First-principles data

Calculations on Cr substituting for Co in L12 TaCo3 in Pm-3m (1 in 24) with r2SCAN (remark: doubtful: the cells may be in different spin or electronic states, so their differences needn't come from the stated change) yield a near-Fermi-level density of states (DOS, window half-width ≈ 0.4 eV) of 0.679 states/eV per atom.
With PET-OMAD-S (machine-learned potential), we obtain for the (010) surface of Hf2NbAl in Cmcm (14.8 Å film) an E_surf of 2.01 J m⁻².
With r2SCAN, we obtain for the (10-11) surface of Mg2Hf2Pt3 in R-3m (11.7 Å film) a near-Fermi-level density of states (DOS, window half-width ≈ 0.2 eV) of 0.406 states/eV per atom.
With HSE06, we obtain for K substituting for Cs in Cs2MoF6 in P-3m1 (1 in 6) (remark: doubtful: the cells may differ in a second way, such as a distortion that only some of them made, so their differences needn't come from the stated change) a computed largest gap near EF of 3.937 eV and a computed energy gap between occupied and unoccupied states of 2.367 eV.
Calculations on Hf₄Ta₃NbN₄ in I4mm, No. 107 with MACE-MPA-0 (machine-learned potential) yield a B0 of 257 GPa.
With BEEF-vdW, we obtain for the TaMoN₂ (11-20) surface in P-6m2, No. 187 (4.3 Å slab) (remark: doubtful: it includes the strain energy of another functional's geometry) an E_surf of 2.59 J m⁻².
With r2SCAN, we obtain for the zirconium tetrafluoride (001) surface in P2₁/c, No. 14 (3.8 Å slab) an E_surf of 0.60 J m⁻².
With r2SCAN, we obtain for a P dopant on a Se site (PSe) (site 1 of 3) in TaW₃S₂Se₆ in P-6m2, No. 187 (1/18 substitution) a near-Fermi-level density of states (DOS, window half-width ≈ 0.4 eV) of 0.166 states/eV per atom.
Calculations on a nanosheet of tungsten ditelluride in P-6m2, No. 187 (2L) with r2SCAN+rVV10 yield an average nearest-neighbor distance of 2.722 Å, a z_max − z_min of the atomic positions of 10.91 Å and an average spacing between adjacent layers of 7.320 Å.
Calculations on a neutral P monovacancy (VP) in SrAuP in Pmmm, No. 47 (24-atom simulation cell) with r2SCAN yield an avg. 1NN radial relaxation around the defect (+ outward, − inward) of 0.106 Å and a maximum atomic displacement in the host lattice of 0.207 Å.
Calculations on a Zn dopant on an Al site (ZnAl) in Ir₃RhAl₄ in I4/mmm, No. 139 (1/16 substitution) with r2SCAN yield a near-Fermi-level density of states (DOS, window half-width ≈ 0.4 eV) of 0.216 states/eV per atom.
With r2SCAN, we obtain for a neutral Ga monovacancy (VGa) in GaAlBN₃ in P2₁, No. 4 (36-atom simulation cell) an avg. 1NN radial relaxation around the defect (+ outward, − inward) of 0.156 Å and a maximum atomic displacement in the host lattice of 0.202 Å.
With PBEsol, we obtain for a Zr dopant on a Ca site (ZrCa) in Ca₂RhIn₃ in R-3m, No. 166 (1/8 substitution) a near-Fermi-level density of states (DOS, window half-width ≈ 0.4 eV) of 0.575 states/eV per atom.
Calculations on BaPdInGa in R3m with optB88-vdW yield a near-Fermi-level density of states (DOS, window half-width ≈ 0.2 eV) of 0.731 states/eV per atom and a mean Fermi velocity ⟨vF⟩ of 4.261 10⁵ m/s.
With PET-OMat-S (machine-learned potential), we obtain for the ordered Ba₀.₅Sr₀.₅Te (11-20) surface in R-3m, No. 166 (9.6 Å slab) an E_surf of 0.49 J m⁻².
Calculations on a neutral In monovacancy (VIn) in La₃InSn₃ in P-1, No. 2 (28-atom supercell, referenced to the pure elements) with r2SCAN+SOC (remark: doubtful: it includes the strain energy of another functional's geometry) yield a formation enthalpy of 1.02 eV.
Calculations on Ru₃Cu₂Al₅ in P2/m, No. 10 with PET-OMat-S (machine-learned potential) yield a Debye temperature from elastic constants of 500.8 K.
Calculations on a neutral Ag-on-Ga antisite in AgCu2GaS4 in Pmn21 (32-atom cell) with BEEF-vdW yield a near-Fermi-level density of states (DOS, window half-width ≈ 0.4 eV) of 0.698 states/eV per atom.
With SOGGA, we obtain for the Sc₅Sb₄Se (001) surface in Immm, No. 71 (10.1 Å slab) a work function of 3.96 eV.
With r2SCAN+D3(BJ), we obtain for a sheet of Zr2TaSe6 in R-3 (2 layers) (remark: doubtful: the average over energy may be far from the value at the Fermi level itself, and can even change the other way) a near-Fermi-level density of states (DOS, window half-width ≈ 0.2 eV) of 0.419 states/eV per atom.
Calculations on Cs₆Na₃Ir₃O₂Cl₁₆ in P1, No. 1 (intermediate defect pair) with HSE06 yield a computed largest gap near EF of 2.096 eV, a computed energy gap between occupied and unoccupied states of 2.096 eV, a total magnetic moment per cell of 2 μ_B, a highest spin moment of any atom of 0.545 μ_B and a pair interaction energy (negative = attractive) of -0.019 eV.
With PBEsol, we obtain for La2Ni4P3 in I-4m2 a c33 of 244.6 GPa, a c44 of 67.36 GPa, a ν_VRH of 0.292, a longitudinal sound speed in the polycrystalline material of 5.770 km/s, a polycrystalline shear wave velocity of 3.127 km/s and a Debye temperature from elastic constants of 413.3 K.
Calculations on a Cd dopant on a Fe site (CdFe) in α-iron disilicide (1/8 substitution) with PBEsol+DMFT yield a long-time d-shell moment in the paramagnet (maximum over sites) of 0.378 μ_B and a largest instantaneous d-shell magnetic moment of 1.626 μ_B.
With PBEsol, we obtain for BaAg2VSe2S2 in C2 a computed bandgap of 0.00 eV.
Calculations on FeCo₂Ni₂ in P-1, No. 2 with PET-OMat-S (machine-learned potential) yield an average volume per atom of 11.0 A^3/atom.
Calculations on Y₂Fe₃Si in P6₃/mmc, No. 194 with PET-OMat-S (machine-learned potential) yield a softest optical mode frequency at q = 0 (negative if unstable) of 90.42 cm^-1.
Calculations on an Au dopant on a Pd site (AuPd) (site 3 of 5) in cabriite (Pd₂CuSn) (with 12.5% gold) with r2SCAN+SOC yield a near-Fermi-level density of states (DOS, window half-width ≈ 0.4 eV) of 0.437 states/eV per atom.
With r2SCAN, we obtain for Pt₄Sn₃GeSe₄ in P1, No. 1 an average electron effective mass of 0.17 m₀.
Calculations on the iridium monoboride (100) surface in Cmcm, No. 63 (6.0 Å slab) with LDA yield a near-Fermi-level density of states (DOS, window half-width ≈ 0.2 eV) of 0.460 states/eV per atom.
With HISS, we obtain for a Ga dopant on an In site (GaIn) (site 2 of 3) in La₃In₅ in Cmcm, No. 63 (with 10% gallium) a near-Fermi-level density of states (DOS, window half-width ≈ 0.4 eV) of 0.554 states/eV per atom.
With r2SCAN+SOC, we obtain for NbRuP in Pnma, No. 62 a near-Fermi-level density of states (DOS, window half-width ≈ 0.4 eV) of 0.370 states/eV per atom.
Calculations on Sc₂Co₃Al in P6₃/mmc, No. 194 with PBEsol yield a softest optical mode frequency at q = 0 (negative if unstable) of 102.0 cm^-1.